{"compound": "Y₃PdIn₅", "space_group": "P6̄2m, #189", "system": "+0.75% uniaxial strain along [1-100]", "method": "HISS", "theoretical E_gap [eV]": 0.00}